First-principles data

rock-salt TiN (Fm-3m), point defect Mo(Ti)
functional: r²SCAN
remark: not checked against measurements
elastic dipole P, with Pij = P δij (positive for expansion of the host): 2.0 eV

AlN(10-10), with one NH2 on each top Al and one H on each top N, band of the antisymmetric Al-N stretch of NH bonded to three Al (mixed with the skeletal bend at NH bonded to three Al; one mode per cell) at the reacting site after the step N-H* + HfCl4 → N-HfCl3* + HCl, 0.9 nm² cell
functional: HSE06-D3(BJ)
remark: the product may have lower forms; less sure, as it couples to atoms that were held
harmonic frequency: 699 1/cm

α-cristobalite SiO2(101) with 4.9 NH2 per nm², reaction NH2* + aniline → NHPh* + NH3 (surface group's replacement), 1.63 nm² cell
functional: r²SCAN+rVV10
remark: not checked against measurements; the surface is metastable, as it has a lower form
adsorption energy E_ads of the reactant (negative = exothermic): -0.76 eV
overall reaction energy ΔE (isolated reactants → isolated products): -0.26 eV
energy of the adsorbed products relative to the separated reactants, prior to desorption: -0.70 eV
desorption energy E_des of the gaseous product: 0.44 eV

Y-substituted polar orthorhombic HfO2 with Y on 6.25% of cation sites and 1.56% of the O sites vacant to compensate it, (001) film at +1% biaxial strain, one quasi-random Hf30Y2O63 cell, single domain, axis 1 the long one and 3 along the polarization as counted from fluorite
functional: r²SCAN
remark: not checked against measurements
stress-form piezoelectric constant (e33): -1.54 C m⁻²
stress-form piezoelectric constant (e31): -2.29 C m⁻²
stress-form piezoelectric constant (e32): -1.54 C m⁻²
stress-form piezoelectric constant (e15): -0.43 C m⁻²
stress-form piezoelectric constant (e24): 0.49 C m⁻²

single Cu adatom on monolayer MoS2 under 1.5% of biaxial tension
functional: rev-vdW-DF2
remark: the same calculation in r2SCAN+rVV10 missed its lab check on barriers
Ea for hopping along the fast-diffusion direction: 0.237 eV

(0001) face of bare cobalt, ordered monolayer of the carboxylic acid C5H10O2 (R-COOH → RCOO* + ½ H2, R = butyl), 4.76 molecules per nm², 1 per cell
functional: rev-vdW-DF2
remark: this kind of calculation missed its lab check
monolayer thickness d between the uppermost atoms of the uncoated substrate and of the molecules, neglecting H: 7.0 Å

slab model of the orthorhombic Pca21 Hf0.5Zr0.5O2 (010) surface (free-standing, 6 cation layers), polar axis c, Hf and Zr in alternate planes, at -1.5% biaxial strain, bare
functional: r²SCAN+rVV10
remark: not checked against measurements
CN_eff (cation layer 1 from the surface, two-face average): 5.5
CN_eff (cation layer 2 from the surface, two-face average): 6.9
CN_eff (cation layer 3 from the surface, two-face average): 6.9

zinc-blende SiGe (F-43m), interstitial B, an ordered alloy, net spin 1 μB at charge 0 and 0 μB at charge -1, in a metastable form at charge 0
functional: DD-r²SCAN
remark: one charge is never the lowest (negative U)
total mass-weighted distortion ΔQ (0/-1): 4.45 amu^½ Å
maximum displacement of any atom between the q = 0 and q = -1 geometries: 0.47 Å

amorphous In-Ga-Zn oxide (In:Ga:Zn = 1:3:2), Ga atom (bonded to 4 O at 1.86 to 1.89 Å), defect-free, quenched sample 7
functional: HSE06 on r²SCAN geometries
remark: such values missed their lab check; a learned potential made the glass
C_Q(⁷¹Ga): -12.0 MHz

ring cleavage of surface-bound cyclo[C(CHC)CCCHCH] to give the open-chain species CCHCHC(C)CHC* on Rh(211)
functional: harmonic transition-state theory on rev-vdW-DF2
remark: this method missed its lab check on barriers
log10 of the forward rate coefficient in s⁻¹ at 200 °C: 8.5
log10 of the forward rate coefficient in s⁻¹ at 300 °C: 9.3
log10 of the forward rate coefficient in s⁻¹ at 400 °C: 9.9
log10 of the reverse rate constant in s⁻¹ at 300 °C: 5.9

regular Ga–O bond near the interface between amorphous InGa3Zn2O8 and amorphous HfO2 on top of it, 1.6 Å into the amorphous InGa3Zn2O8 from interface 2, total charge 0, reaction: among the atoms of Ga-O + H2, a step that breaks Ga-O, In-O, In-O, Hf-O, Hf-H and H-H and forms In-H, O-Hf and O-H
functional: r²SCAN+rVV10
remark: one path at one site in one model; a more direct path may be much lower; the reactants have a lower arrangement; not checked against measurements
Ea,fwd: 1.20 eV

WSi2, step edge parallel to [1-10] between (110) terraces, C11b structure, unreconstructed, one layer high, from the vicinal (3 3 -2) surface with terraces 11.7 Å wide, second lowest-energy edge termination in PBEsol at midway chemical potentials, whose least coordinated atom is Si with 5 neighbours, stoichiometric
functional: r²SCAN+rVV10 on rescaled PBEsol geometries
remark: this method missed its lab check; the unreconstructed terrace may be unstable against steps
energy to form one repeat length of step edge: 534 meV
E_step per unit length: 117.7 meV/Å

CHFI⁻ + I dissociation channel of electron attachment to an isolated CHFI2 molecule
functional: PBE0-D3(BJ)//ωB97X-D3(BJ)
remark: not checked against measurements
thermochemical onset at 0 K: 0.65 eV

Ti(CH3C(CH2)CH3)(N(CH3)2)2Cl adsorbed on Al-terminated Al3Ti(110)
functional: RPBE//rev-vdW-DF2
remark: the same calculation in rev-vdW-DF2 missed its lab check
formation energy relative to Ti(s), CH4(g), NH3(g), HCl(g) and H2(g): 6.71 eV

C in place of one Si atom 2.1 Å below the Sc-terminated ScSi(010) surface, axes c < a < b
functional: r²SCAN+rVV10 on rescaled rev-vdW-DF2 geometries
remark: the same calculation in rev-vdW-DF2 missed its lab check on pure metals
energy cost of replacing one silicon atom by carbon, relative to gaseous CH4 less 2 H2 and to solid silicon: 3.49 eV

amorphous In-Ga mixed oxide with a molar In-to-Ga ratio of 3:1, O atom (bonded to 2 In and 2 Ga; to 2 In and 1 Ga without the defect; 2.51 Å from the defect) at an O vacancy holding two H (charge 0; as two H on metals; the missing O was bonded to 1 In and 2 Ga; nearest metals Ga at 1.9 Å, Ga at 2.0 Å, In at 2.3 Å, In at 3.2 Å and Ga at 3.2 Å)
functional: LAK on r²SCAN geometries
remark: such values missed their lab check; a learned potential made the glass
¹⁷O quadrupolar coupling constant C_Q: 2.63 MHz

SiMe3(NHSiMe3) adsorbed on bare cubic TaN(100), distorted, coverage 0.65 per nm², intact
functional: r²SCAN+rVV10
remark: the thin slab distorts; the surface is metastable, as it has a lower form; at best metastable, as a reacted form is lower in r2SCAN+rVV10
shortest C-Ta bond length between adsorbate and surface: 2.68 Å
shortest N-Ta bond length between adsorbate and surface: 2.50 Å
shortest H-Ta bond length between adsorbate and surface: 2.30 Å
largest change in d(Si–N) from the free to the adsorbed molecule: 0.072 Å
largest change in d(N–H) from the free to the adsorbed molecule: 0.018 Å
largest change in d(C–H) from the free to the adsorbed molecule: 0.010 Å

TiB (Pnma)
functional: GGA-PBEsol
remark: not checked against measurements
total Fermi surface area, summed over both spins: 29.6 Å⁻²
mean Fermi velocity vF: 4.02 ×10⁵ m/s
density of states at the Fermi level: 0.486 states/(eV atom)

clean (111) surface of copper, N atom (bonded to 2 H and C, and to Cu of the surface; one of 2 alike) of intact adsorbed ethylenediamine, coverage 1.14 per nm²
functional: RPBE ΔSCF on r²SCAN+rVV10 geometries
remark: its lab check passed, but had no case like this
N 1s binding energy (referenced to the Fermi level, calibrated to one measured line): 399.94 eV

gas-phase reaction GaMe2Cl + H2O → GaMe2(OH) + HCl
functional: ωB97M(2)//PBE0-D3(BJ)
remark: not checked against measurements
enthalpy of reaction at 298 K: 61.9 kJ mol⁻¹

lutetium-doped wurtzite GaN (16.7% of cation sites), (0001) film at -1% biaxial strain, one quasi-random Ga40Lu8N48 cell
functional: HSE06 on r²SCAN+rVV10 geometries
remark: this method missed its lab check
calculated energy band gap (counting any defect levels): 3.40 eV

an isolated pair of neutral Sb and Te atoms, lowest electronic state found, classical scattering by the repulsive part of the potential, by centre-of-mass energy
functional: scalar-relativistic PBE0
remark: not checked against measurements
momentum-transfer cross section at 100 eV: 5.80 Å²
momentum-transfer cross section at 300 eV: 3.73 Å²
momentum-transfer cross section at 1000 eV: 2.12 Å²
momentum-transfer cross section at 3000 eV: 1.13 Å²

Ta3N5 (Cmcm), point defect Ar(i)
functional: DD-RSH-CAM
remark: a lower state may be missing; this method missed its lab check
single stable charge state of the dopant: 0.00 e

free-standing slab model of the anatase (I41/amd) TiO2 (112) surface containing 6 cation layers, at -2% biaxial strain, bare
functional: r²SCAN+rVV10
remark: not checked against measurements
surface energy σ (mean of both faces, relative to the equally strained crystal): 1.26 J/m²
magnitude of the vacuum potential step across the slab: 0.00 eV

SiH(ads) on Ir(111), 1.03 nm² cell
functional: RPBE//rev-vdW-DF2
remark: lies above a mixture of thinner and denser layers in rev-vdW-DF2
average formation energy per adsorbed species at 11.6 per square nanometre, relative to SiH4 and H2 in the gas phase: -0.93 eV
average formation energy per adsorbed species at 13.6 per square nanometre, relative to SiH4 and H2 in the gas phase: -0.62 eV

Ag (Fm-3m), freestanding NW (wire axis ∥ [100], D = 0.57 nm), 6 atoms per repeat, 300 K, current along the wire
functional: r²SCAN
remark: not checked against measurements; very sensitive to the Fermi level
ballistic conductance for a Fermi level shift of -0.2 eV: 1.36 G₀
ballistic conductance for a Fermi level shift of -0.1 eV: 1.09 G₀
ballistic conductance for a Fermi level shift of +0.1 eV: 2.98 G₀
ballistic conductance for a Fermi level shift of +0.2 eV: 3.00 G₀

gas-phase reaction Hf(CH3O)3Cp + B(OH)(OSiH3)2 → Hf(OB(OSiH3)2)(CH3O)3 + CpH, second reactant: a molecular model of boron's hydroxyl; surface modeled: silica
functional: transition-state theory with Eckart tunneling on r²SCAN-D4//ωB97X-D3(BJ)
remark: not checked against measurements; another of the model's groups binds in the highest saddle, which may lie too low; part of the path wasn't followed, so the barrier may be higher
common logarithm of the high-pressure limiting rate coefficient in cm³ molecule⁻¹ s⁻¹ at 100 °C: -21.3
common logarithm of the high-pressure limiting rate coefficient in cm³ molecule⁻¹ s⁻¹ at 200 °C: -20.4
common logarithm of the high-pressure limiting rate coefficient in cm³ molecule⁻¹ s⁻¹ at 300 °C: -19.8
common logarithm of the high-pressure limiting rate coefficient in cm³ molecule⁻¹ s⁻¹ at 400 °C: -19.3

Ti-doped polar orthorhombic ZrO2 (Pca2₁) with Ti on 6.25% of cation sites, (111) film at -3% biaxial strain, one quasi-random Zr30Ti2O64 cell
functional: DFT-LDA
remark: not checked against measurements
a: 5.133 Å
b-axis lattice constant: 4.943 Å
unit-cell dimension along the c axis: 4.962 Å

gaseous RhMeF2, name: difluoro(methyl)rhodium
functional: B2GP-PLYP-D3(BJ)//ωB97X-D3(BJ)
remark: not checked against measurements
ionisation energy (vertical): 10.14 eV
first adiabatic ionization energy: 9.92 eV
vertical electron affinity EA_v: 2.51 eV
adiabatic EA: 2.77 eV
anion vertical detachment energy: 3.04 eV

Pt2Si (I4/mmm), (213) surface, outer planes as cut: Pt/Si/Pt/Pt at depths of 0.0/0.3/0.7/1.3 Å, axes: 4.0 × 4.0 × 6.0 Å
functional: r²SCAN+rVV10//rev-vdW-DF2
remark: not checked against measurements
work function Φ: 5.24 eV
expt.: Pt2Si (I4/mmm): work function = 5.6 eV (approximate mid-value of reported values)

hydroxylated monoclinic ZrO2(-111) with 4.5 bridging OH nm⁻², reaction Ru(tmm)(CO)3 → Ru(tmm)(CO)2* + CO (Ru(tmm)(CO)3 = tricarbonyl(trimethylenemethane)ruthenium) at a full inhibitor layer of butanethiol (bound by BuSH + OH* → C4H9S* + H2O; 3.0 per nm²), less one molecule per cell,, 1.33 nm² cell, gas at 10 Pa
functional: transition-state theory on optB88-vdW//r²SCAN+rVV10
remark: not checked against measurements; from a constrained structure, not a true saddle; the constraint may raise the top; with estimated vibrations
log k (base 10, k in s⁻¹) for the surface reaction from the adsorbed state at 250 °C: -6.7

La2Sn5 (Cmmm), r2SCAN structure, axes a < c < b
functional: LAK
ρλ along the a axis at constant λ: 21.5 ×10⁻¹⁶ Ω m²
product of bulk resistivity and electron mean free path for current along b, with constant mean free path: 43.4 ×10⁻¹⁶ Ω m²
(ρ₀λ)_c, constant mean free path: 23.4 ×10⁻¹⁶ Ω m²
resistivity times electron mean free path (same λ for all states, from the directional mean of the conductivity): 26.7 ×10⁻¹⁶ Ω m²